Formula, Space group, Method, Remark, Energy of mixing from MgSbSe3 and MgAsSe3 in the R-3 structure [meV/atom]
Mg2SbAsSe6, R3, CAM-B3LYP, doubtful: it includes the strain energy of another functional's geometry, 1.791